orthorhombic Ga2InPd2RuMg3 (Amm2, no. 38) / BEEF-vdW / enthalpy of formation -0.41 eV per atom
monoclinic Nb2Pb2O7 (C2/m, no. 12) / r2SCAN / enthalpy of formation -2.35 eV per atom
monoclinic Sn7S5Se2 (C2/m, no. 12) / SCAN+rVV10 (remark: doubtful: it includes the strain energy of another functional's geometry) / enthalpy of formation -0.40 eV per atom
rhombohedral InTiBr6 (R-3, no. 148) / SevenNet-l3i5 (machine-learned potential) / enthalpy of formation -1.08 eV per atom
hexagonal titanium disilicide (P6422, no. 181) / RPA@r²SCAN / enthalpy of formation -0.45 eV per atom [observed: TiSi2 (orthorhombic, Fddd): formation enthalpy -42.9 kcal/mol]
rhombohedral Cu3Pt2Mo3 (R32, no. 155) / LDA (remark: doubtful: it includes the strain energy of another functional's geometry) / enthalpy of formation 0.13 eV per atom
CScMo (P3m1) / PET-OMat-S (machine-learned potential) / enthalpy of formation -0.26 eV per atom
tetragonal BiGaCo2Nb2 (I-42d, no. 122) / vdW-DF2 / enthalpy of formation -0.11 eV per atom
trigonal Fe5NiRh4 (P3m1, no. 156) / r²SCAN+rVV10 (remark: doubtful: it includes the strain energy of another functional's geometry) / enthalpy of formation 0.04 eV per atom
3C-SiC (F-43m) / LDA / enthalpy of formation -0.27 eV per atom [observed: formation enthalpy -65.3 kJ/mol (cubic, beta, 298.15 K)]
trigonal PtCs2C6N6 (P-31m, no. 162) / AM05 (remark: doubtful: it includes the strain energy of another functional's geometry) / enthalpy of formation 0.06 eV per atom
MoMnIr2 (P4/mmm) / WC (remark: doubtful: it includes the strain energy of another functional's geometry) / enthalpy of formation -0.26 eV per atom